Computed values

Task: estimate the PBEsol on HSE06 geometries result for N on O's site next to a vacancy of O in wurtzite ZnO (P63mc) (charge +2, spin 1/2, about Cs symmetry, nucleus: Zn with 1 N at 1.88 Å and 2 O at 1.89 Å, 1.88 Å from the atom with the most spin) (remark: the isotropic part lacks core polarization).
Answer: a_iso(⁶⁷Zn) -25.7 MHz and axial hyperfine parameter b(⁶⁷Zn) (where A∥ = a + 2b) -4.14 MHz

Q: What does LAK on r2SCAN geometries give for an O atom (bonded to 3 In; to 3 In and 1 Zn without the defect; 2.61 Å from the defect) at an O vacancy (charge +2; the missing O was bonded to 2 In and 1 Ga; nearest metals In at 2.5 Å, Ga at 3.0 Å, In at 3.0 Å, Zn at 3.1 Å and In at 3.3 Å) in amorphous InGaZnO4 of low density (5.53 g/cm³) (remark: such values missed their lab check; a learned potential made the glass)?
A: The ¹⁷O NMR quadrupolar coupling parameter C_Q is 6.06 MHz.

Task: estimate the a collision-limit estimate on PBE0-D3(BJ) result for the gas-phase reaction RhCp(cod) → RhCp + cod (cod: 1,5-cyclooctadiene) (remark: not checked against measurements).
Answer: upper-bound log10 k(p→∞) at 200 °C, with k in s⁻¹ -18.7, upper-bound log10 k(p→∞) at 300 °C, with k in s⁻¹ -11.9 and upper-bound log10 k(p→∞) at 400 °C, with k in s⁻¹ -7.1

Task: estimate the LDA result for rutile TiO2 with 1 Ge for Ti in 8 formula units ((110) film clamped to the lattice of RuO2, space group Cm, the ideal rutile cell's axes a ≤ b, single domain at 0 K and fixed strain) (remark: the same calculation in r2SCAN+rVV10 missed its lab check; a very soft mode makes the permittivity uncertain normal to the film; for one orientation of the dopants; the cell is polar, so this may be a frozen ferroelectric's response; undoped rutile TiO2 comes out much too soft).
Answer: smallest eigenvalue of the static dielectric tensor 190, intermediate principal value of the static permittivity tensor 226 and largest principal zero-frequency dielectric constant 382

Q: What does optB88-vdW//rev-vdW-DF2 give for an adlayer of CH on Si-terminated ZrSi2(021) (axes c < a < b) (0.92 nm² cell) (remark: not checked against measurements)?
A: The average formation energy per adsorbate at a coverage of 1.1 nm⁻², relative to gas-phase CH4 and H2 is 0.70 eV, the average formation energy per adsorbate at a coverage of 4.4 nm⁻², relative to gas-phase CH4 and H2 is 0.87 eV and the average formation energy per adsorbate at a coverage of 6.6 nm⁻², relative to gas-phase CH4 and H2 is 1.14 eV.

Task: estimate the PBEsol result for rhombohedral Mg3Hg (R32, no. 155) (cell and coordinates from the r²SCAN meta-GGA).
Answer: Fermi velocity averaged over the Fermi surface 7.27 ×10⁵ m/s

Q: What does ωB97M-V/C-PCM//B3LYP-D4 give for the aqueous cleavage of the Si-N bond of SiF3-N(SiH3)2 (a cluster model of silicon nitride) by HF with HCl (3 further explicit waters, etchant at 1 mol/L, its parts already together, associative path) (remark: this method missed its lab check)?
A: The ΔG(separated reactants → adduct IM3) at 25 °C is -1.8 kJ mol⁻¹, the G_rel of the 4th TS (Si–N bond-breaking step, 25 °C, separated reactants as reference) is 7.8 kJ mol⁻¹ and the Gibbs free energy of the product complex relative to the separated reactants at 25 °C is -49.6 kJ mol⁻¹.

Q: What does HSE06 on r2SCAN geometries give for the inversion domain boundary of the type IDB* on (10-10) in AlN (P63mc) (under 3% tensile strain along the plane's normal, counting the work against that constant stress, repeated every 30 Å) (remark: not checked against measurements)?
A: The calculated band-gap shrinkage is 0.061 eV, the valence band edge shift with respect to the perfect crystal is 0.049 eV, the conduction band offset relative to the perfect crystal (positive upward) is -0.013 eV and the calculated band gap of the perfect crystal is 5.234 eV.

Task: estimate the PBE0-D3(BJ)//ωB97X-D3(BJ) result for the formation of the NH3⁺/W(CO)3⁻ ion pair in electron collisions with free W(CO)3(NH3) molecules (remark: not checked against measurements).
Answer: E_th (thermochemical, 0 K) 9.80 eV

Task: estimate the r2SCAN ΔSCF on r2SCAN+rVV10 geometries result for a Cl atom (bonded to Hf; one of 4 alike) of intact adsorbed HfCl4 on dried amorphous SiO2, with strained, exposed Si and 1.4 free OH per nm² (coverage 0.69 per nm²) (remark: its lab check passed, but had no case like this; one small patch, and a learned potential made the glass; the surface is metastable, as it has a lower form; at best metastable, as a reacted form is lower).
Answer: Cl 2p3/2 BE (vs. E_vac of the adsorbate-free surface, one-point calibration to experiment) 204.98 eV

Q: What does r2SCAN+rVV10 give for a 5-atom Mo cluster on bare Si0.5Ge0.5(100), with buckled dimers (p(2×2)) (most favorable adsorption geometry found, cluster unreacted with the surface) (remark: this method missed its lab check; may include a change of the surface itself; an atom lies within the surface; rests on an intact structure that is metastable against reacting with the surface)?
A: The energy gain per atom on clustering of isolated adatoms (positive if clustering is favourable) is 0.63 eV, the energy per metal atom referenced to the bulk phase of the metal is 1.51 eV, the binding energy per atom relative to free atoms (positive = bound) is 4.48 eV and the binding energy relative to separate adsorbed clusters of 3 and 2 atoms (positive if bound) is 0.55 eV.

Q: What does rev-vdW-DF2 give for CH3I adsorbed on Al-terminated γ-TiAl(110)?
A: The shortest adsorbate-to-substrate I–Al bond distance is 3.08 Å, the intra-adsorbate C–H bond length is 1.09 Å and the intra-adsorbate C–I bond length is 2.16 Å.